Formula & Symmetry & Case & Functional & Remark & Result \\
\hline
2×1-reconstructed Si(001) with all other surface sites terminated by Cl & - & reaction GeH3SiH3(g) → GeH3* + SiH3* (dissociative adsorption) at the two atoms of one dimer (bare Si and bare Si), simulation cell of area 2.36 nm² & transition-state theory on HSE06-D3(BJ)//r2SCAN+rVV10 with a ωB97M-V cluster correction & r2SCAN+rVV10 missed its lab check on barriers; a lower path may exist & decadic logarithm of the unimolecular rate constant (s⁻¹) for reaction of the adsorbed complex at 800 °C 7.9; decadic logarithm of the unimolecular rate constant (s⁻¹) for reaction of the adsorbed complex at 1000 °C 8.7 \\
FE Hf$_{0.5}$Zr$_{0.5}$O$_2$(111) (Pca2_1) between (111)-oriented iridium plates with no voltage across them & - & 6 cation planes thick, ordered alloy, fcc Ir strained to fit the film, abrupt single-domain model, polarization counted from cubic fluorite, with 1/2 O added and 1/2 H added for each outermost cation at its top interface, at the top electrode & TASK on r2SCAN+rVV10 geometries & the same calculation in r2SCAN+rVV10 missed its lab check; includes any change in the interface's bonding & electron barrier change ΔΦ$_n$ upon polarization switching (away from the electrode minus toward it) -0.36 eV \\
Si$_2$CN$_4$ (silicon carbodiimide nitride) & Aea2 & Co in an interstitial position (Co$_{\mathrm{i}}$) & r2SCAN with HSE06 band edges & a lower state may be missing; such peaks were too low in GaN & luminescence band maximum for radiative capture of a hole by the defect with charge 0 1.04 eV \\
V$_2$AlC (vanadium aluminum carbide) & P6$_3$/mmc & vacancy-assisted Rh migration, occupying the Al lattice site, associated with a missing Al atom & optB86b-vdW on r2SCAN geometries & the same calculation in r2SCAN missed its lab check; diffusion in real samples may be far faster & equilibrium-vacancy diffusion activation energy with μ_Al set to bulk Al 3.87 eV \\
α-quartz GeO2 & P3121 & Hf on Ge's site next to Hf on Ge's site, charge +1, spin 1/2, about C1 symmetry, nucleus: O with 1 Ge at 1.74 Å and 1 Hf at 1.94 Å, 2.54 Å from the atom with the most spin & PBEsol on HSE06 geometries & a lower, rearranged state exists & isotropic hyperfine parameter a for ¹⁷O -15.1 MHz; A$_{dip}$(¹⁷O) (A∥ = A$_{iso}$ + 2A_dip) -25.6 MHz; ¹⁷O nuclear quadrupole coupling e²Qq/h -4.14 MHz; net spin within the atom's Voronoi cell 0.162 electrons \\
Li-B co-doped wurtzite ZnO with 8.33% Li and 8.33% B on the cation sites & - & fully relaxed, one Zn$_{40}$Li$_4$B$_4$O$_{48}$ SQS, lowest unconstrained polarization switching pathway found for 48 f.u. & r2SCAN+rVV10 & not checked against measurements & polarization switching barrier 60.7 meV per formula unit \\
Rh (rhodium) & Fm$\bar{3}$m & step edge parallel to [001] between (110) terraces, vicinal model: unreconstructed (430), single-height steps, terrace width = 9.3 Å & RPBE on rescaled PBEsol geometries & the same calculation in r2SCAN+rVV10 missed its lab check; not converged with the slab's thickness or the k-mesh & step energy per repeat unit along the edge 236 meV; formation energy per unit length of step edge 61.4 meV/Å \\
otherwise H-covered Ge(001)-2×1 & - & band of the symmetric Ge-H stretch of GeH3 bonded to Ge (2 modes per cell) at the reacting site after the step Ge2H6(g) → GeH3* + GeH3* (at the two atoms of one dimer (bare Ge and bare Ge)), 2.6 nm² cell & rev-vdW-DF2 & the product may have lower forms & average length of the stretching bonds 1.542 Å \\
splitting of surface-bound cyclo[C(CO)CHCHCHCH] into the adsorbed fragments cyclo[CCHCHCHCH] and CO on iridium (100) & - & - & optB88-vdW//rev-vdW-DF2 & the same calculation in rev-vdW-DF2 missed its lab check & energy barrier for the surface reaction from the adsorbed initial state 0.67 eV; E$_{TS}$ relative to the gas-phase reactant -3.23 eV \\
cyclo-CH$_2$CH$_2$CH$_2$CH$_2$CHCH adsorbed on the Si/Ti-terminated Ti$_5$Si$_3$(0001) surface & - & - & RPBE//rev-vdW-DF2 & the same calculation in rev-vdW-DF2 missed its lab check; the program warned about an electronic state & adsorption energy, with more negative values meaning stronger binding -0.32 eV; formation energy relative to CH$_4$(g) and H$_2$(g) 5.70 eV \\
AlF$_3$ (aluminum fluoride) & - & struck Al lattice atom, α-AlF$_3$ (176 atoms, 0 K), recoil from a site with 6 F neighbours, about 3° from [0001], 52° from the closest bond, line passing 1.4 Å from the F atom 1.1 Å along the path, one MD trajectory after a 9.09 eV kick & HSE06 on r2SCAN geometries & not checked against measurements & E$_{stored}$ (relaxed defect configuration) 5.42 eV \\
fluorinated α-Al2O3(0001), with 15.3 bridging F per nm², then modified (O replaced by 2 F: 1.5 per nm²) & - & recoil ejection of AlF2 from the surface, kick along the outward normal to the group AlF2 as a whole, which has 3 Al-F bonds to the surface and whose Al lies 1.10 Å below the highest atom, 1.37 nm² cell at 0 K, one trajectory after a recoil of 11.42 eV & r2SCAN molecular dynamics & - & out-of-plane translational kinetic energy of the AlF$_2$ group at time 94.11 fs 2.15 eV \\
CoSi$_2$ (cobalt disilicide) & Fm$\bar{3}$m & (111) cleavage through a layer of substitutional Ru on Co sites, fluorite-type structure, 2.05 Ru per nm² (1 per 4 primitive surface cells), charge-neutral cell, cleaved between atomic planes 1.53 Å apart, Si-terminated on both sides & PBEsol on rescaled r2SCAN geometries & not checked against measurements & change in the work of rigid separation from the pure host value, per ruthenium atom -0.36 eV; maximum traction under rigid separation (estimated at the r2SCAN peak-traction opening) 28.0 GPa; estimated change in peak cohesive stress (σ$_{max}$ − σ$_{max}$,pure)/σ$_{max}$,pure at the r2SCAN peak-traction opening -3.9 % \\
Pb & Fm-3m & cleavage on the (100) plane, cut between atomic planes 2.50 Å apart & PBEsol on rescaled r2SCAN geometries & not checked against measurements & Griffith work of fracture after relaxation in a 1×1 in-plane cell (both fracture surfaces together) 0.906 J/m2; rigid W$_{sep}$ (both faces together, unrelaxed) 0.952 J/m2; maximum traction under rigid separation (estimated at the r2SCAN peak-traction opening) 5.52 GPa \\
Mg substituting for Ti at the (131) twin boundary in C54 TiSi2 & - & one solute atom per 0.73 nm², with a the shortest axis and c the longest & DFT (PBEsol) & not checked against measurements; may depend strongly on the coverage & ΔW$_{sep}$ per solute atom (Rice-Wang), solute at the most stable site of either fracture surface, negative for embrittlement -1.83 eV \\
the aqueous cleavage of the Si-O bond of Si(OSi(OH)3)F2-OSi(OH)3 (a cluster model of SiO2) by H3PO4 & - & 3 further explicit waters, etchant at 1 mol/L, associative path & r2SCAN-D4/SMD//B3LYP-D4 & this method missed its lab check & ΔG$_{RC}$ relative to isolated reactants (T = 25 °C) 5.1 kJ/mol; ΔG$_{IM}$ relative to the sum of the isolated reactants (adduct intermediate, T = 25 °C) 3.4 kJ/mol \\
IrAl & Pm$\bar{3}$m & vacancy-assisted Sn migration, starting from Sn_Ir + V_Ir, lowest-energy pair with Sn moved to the Al site & PBEsol on r2SCAN geometries & the same calculation in r2SCAN missed its lab check; may not be converged with the cell's size & activation energy of diffusion at a fixed vacancy concentration 3.92 eV \\
InGaZnO$_4$ (IGZO) & P2/m & O-W pair (O$_{\mathrm{i}}$–W$_{\mathrm{In}}$), cations ordered, In site, first shell of 6 O with mean distance 2.19 Å, m$_{tot}$ = 0 μB at q = +3 and 1 μB at q = +2, metastable (not lowest-energy) state at q = +2 & DD-r2SCAN & one charge is never the lowest (negative U) & triple donor level (+3/+2) above E$_v$ 2.61 eV; triple donor level (+3/+2) below E$_c$ 1.48 eV \\
wurtzite gallium nitride & P6$_3$mc & Ru substitutional on Ga (Ru$_{\mathrm{Ga}}$), charge 0, spin 1/2, about Cs symmetry, nucleus: Ga with 4 N at 1.95 to 1.96 Å, 3.24 Å from the atom with the most spin, mean of 2 alike & HSE06 hybrid DFT & the isotropic part lacks core polarization & principal value of A(⁶⁹Ga) closest to zero 40.9 MHz; gallium-69 hyperfine parameter along the principal axis of second-strongest coupling 41.4 MHz; gallium-69 hyperfine parameter along the principal axis of strongest coupling 47.3 MHz \\
amorphous HfO$_2$ bearing 6.7 fluorine atoms per square nanometer & - & F atom (in ClF; bonded to Cl, and to Hf of the surface) of reacted ClF3 (split into ClF2 (on Hf) and F (on Hf)), adsorbed at a surface density of 0.84 × 10¹⁴ per cm² & HSE06 ΔSCF on r2SCAN+rVV10 geometries & not checked against measurements; one small patch, and a learned potential made the glass; the surface is metastable, as it has a lower form; other products may be lower; less sure, as electrons probably drifted into a level that the hole pulls down & E$_B$(F 1s) minus mean E$_B$ of the 3 F bonded to Cl in gaseous ClF$_3$ -2.16 eV \\
sphalerite (zinc sulfide) & - & Mo in an interstitial position (Mo$_{\mathrm{i}}$) & r2SCAN with HSE06 band edges & a lower state may be missing & zero-phonon line energy E$_{ZPL}$ for capture of an electron by the defect with charge +2 1.74 eV; lattice reorganization energy λ (e⁻ capture, initial q = +2) 0.30 eV; mean phonon energy ħω for electron capture at q = +2 28 meV; lower limit of the Huang-Rhys parameter for electron capture at q = +2 10.6; classical barrier height E$_b$ for radiationless electron capture at defect charge +2 1.73 eV; emission FWHM at 300 K for electron capture in charge state +2 0.31 eV \\
H-covered Ge(001)-2×1 & - & reaction GeH4(g) + H* → GeH3* + H2(g) (exchange with a surface group; the molecule's Ge atom gives one of its own H atoms to the leaving group, and takes the surface's) at a surface Sn atom next to Ge, 2.56 nm² cell & HSE06-D3(BJ)//r2SCAN+rVV10 & not checked against measurements; the path's product lies well above the lowest & E(separated products) − E(separated reactants) 0.53 eV; reaction energy from separated reactants to adsorbed products, before desorption 0.46 eV; E$_{des}$ of the gaseous product 0.07 eV \\
missing O atom near the interface of an Al$_2$SiO$_5$ film on GaN(0001) & - & 0.8 Å into the amorphous Al2SiO5 from interface 1, the Ga face, (0001), of GaN against Al2SiO5, total charge 0, reaction: the O vacancy + H2 → 2 H on its cations & RPBE & one path at one site in one model; the reactants have a lower arrangement; not checked against measurements & E$_{IS}$ relative to neutral site + H$_2$(g) 1.24 eV \\
initially bare Ru(10-10), after adsorbing 8.7 I per nm² & - & removal of one surface atom as RuI(g), 0.92 nm² cell & r2SCAN+rVV10 & not checked against measurements; an upper bound; its electronic state is in doubt; r2SCAN+rVV10's magnetism here may be an artefact & E$_{removal}$ (easiest site found, any ligands from the surface) 6.88 eV \\